Computed values

HSE06 predicts that the Mn_{V} defect (6-fold site) in NbV2 (space group P63/mmc, #194) (1 in 24) has a substitution energy of 1.03 eV.
PET-OMAD-S (machine-learned potential) predicts that Ag2CdSnS4 (space group Pmn21, #31) has a volume of 23.8 Å³ per atom.
PET-OMAD-S (machine-learned potential) gives the (1 0 0) face of HfTiZnGa (space group I-4m2, #119) (8.2 Å film) a surface energy of 1.73 J/m².
HSE06 gives the (10-10) surface of Y2Ir3Ga (space group P63/mmc) (9.5 Å film) a density of states within about 0.2 eV of the Fermi level of 0.471 states/eV per atom.